DFT results

monoclinic Nb2TaMo3W3 intermetallic (space group #8) by HSE06 (remark: doubtful: it includes the strain energy of another functional's geometry) -> ΔE_f -0.09 eV/atom
rhombohedral Ag3O4P (space group #161) by PBEsol+D3 (remark: doubtful: it includes the strain energy of another functional's geometry) -> ΔE_f -1.04 eV/atom [experimental value: Ag3O4P (P-43n): formation enthalpy -988.31 kJ/mol]
hexagonal OSi3Ti5 (space group #193) by MS-B86bl (remark: doubtful: it includes the strain energy of another functional's geometry) -> ΔE_f -1.20 eV/atom
monoclinic Mg2ZnHgSe4 (magnesium zinc mercury selenide) (space group #8) by MS1 (remark: doubtful: the cell isn't fully relaxed) -> ΔE_f -0.89 eV/atom
orthorhombic Mn2Pt6Ni intermetallic (space group #69) by HSE06 (remark: not the ground state; doubtful: it includes the strain energy of another functional's geometry) -> ΔE_f -0.48 eV/atom
tetragonal Sc5Pt4Zn intermetallic (space group #123) by r²SCAN -> ΔE_f -1.15 eV/atom
cubic TiAuCuIn intermetallic (space group #216) by HSE06 (remark: doubtful: it includes the strain energy of another functional's geometry) -> ΔE_f -0.23 eV/atom
tetragonal CN3Zr4 (space group #123) by PET-OMat-S (machine-learned potential) -> ΔE_f -1.62 eV/atom
Sc5NiAg4 (space group P4/mmm) by r²SCAN -> ΔE_f -0.31 eV/atom
tetragonal Fe5Co4 intermetallic (space group #139) by r²SCAN -> ΔE_f -0.17 eV/atom
orthorhombic CdHg4SSe3Te (space group #20) by r²SCAN -> ΔE_f -0.33 eV/atom
tetragonal Ti2TaMo3 intermetallic (space group #99) by HSE06 (remark: doubtful: it includes the strain energy of another functional's geometry) -> ΔE_f -0.07 eV/atom
AgRh5Se8 (space group F-43m) by HSE06 -> ΔE_f -0.52 eV/atom
In3Al2PAs4 (space group Imm2) by OFR2 (remark: doubtful: it includes the strain energy of another functional's geometry) -> ΔE_f -0.40 eV/atom
Cs2SrMnBr6 (space group P-3m1) by PET-OMat-S (machine-learned potential) -> ΔE_f -1.76 eV/atom
trigonal Mg6Ir2Ag intermetallic (space group #164) by SevenNet-0 (machine-learned potential) -> ΔE_f -0.28 eV/atom